Simulation summary

When rock-salt MgO with 5 Be for Mg in 16 formula units (one quasi-random cell, stress-free) is calculated with r²SCAN+rVV10 (remark: not checked against measurements), the total energy referenced to 0.687 NaCl-type MgO plus 0.313 wurtzite-type BeO is 331.8 meV per formula unit.